[RPBE] (100) Er3Ru2GaGe2 surface [C2/m, no. 12] (remark: on (100), nearest to Ge): dissociation barrier of adsorbed N2 (RPBE) = 1.20 eV, E_a(N2(g) dissociative adsorption, RPBE) = 0.63 eV, dissociative chemisorption energy of N2 with fragments on neighbouring sites at the RPBE level = -1.50 eV, RPBE transition-state energy for N2 dissociation = 0.63 eV
[RPBE] Fe3Co [P4/mmm], (100) surface (remark: on the Fe side of (100), next to Fe): dissociation barrier of adsorbed N2 (RPBE) = 1.32 eV, E_a(N2(g) dissociative adsorption, RPBE) = 1.02 eV, dissociative chemisorption energy of N2 with fragments on neighbouring sites at the RPBE level = -0.06 eV, RPBE transition-state energy for N2 dissociation = 1.02 eV
[RPBE] (010) Nd2Rh2Al surface [Cmce, no. 64] (remark: on (010), next to Al and Nd): dissociation barrier of adsorbed N2 (RPBE) = 1.38 eV, E_a(N2(g) dissociative adsorption, RPBE) = 0.68 eV, dissociative chemisorption energy of N2 with fragments on neighbouring sites at the RPBE level = -1.25 eV, RPBE transition-state energy for N2 dissociation = 0.68 eV
[RPBE] (103) Y3Mn2Co4 surface [I4_1/amd, no. 141] (remark: on (103), next to Co, Mn and Y): dissociation barrier of adsorbed N2 (RPBE) = 0.18 eV
[RPBE] (010) Fe3Al2Si3 surface [P-1, no. 2] (remark: on (010), next to Al and Fe): dissociation barrier of adsorbed N2 (RPBE) = 2.09 eV, E_a(N2(g) dissociative adsorption, RPBE) = 1.48 eV, RPBE transition-state energy for N2 dissociation = 1.48 eV
[RPBE] (001) Sc2Ni2In surface [I4_1/amd, no. 141] (remark: on the Sc side of (001), next to Ni and Sc): dissociation barrier of adsorbed N2 (RPBE) = 0.96 eV, E_a(N2(g) dissociative adsorption, RPBE) = 0.01 eV, dissociative chemisorption energy of N2 with fragments on neighbouring sites at the RPBE level = -1.54 eV, RPBE transition-state energy for N2 dissociation = 0.01 eV
[RPBE] (011) LaNi2Zn3 surface [Amm2, no. 38] (remark: on the LaZn side of (011), next to La and Zn): dissociation barrier of adsorbed N2 (RPBE) = 0.93 eV, E_a(N2(g) dissociative adsorption, RPBE) = 0.54 eV, dissociative chemisorption energy of N2 with fragments on neighbouring sites at the RPBE level = -1.12 eV, RPBE transition-state energy for N2 dissociation = 0.54 eV
[RPBE] (010) Mn2Fe7Si3 surface [Cmcm, no. 63] (remark: on (010), next to Fe and Mn): dissociation barrier of adsorbed N2 (RPBE) = 1.11 eV, E_a(N2(g) dissociative adsorption, RPBE) = 0.75 eV, RPBE transition-state energy for N2 dissociation = 0.75 eV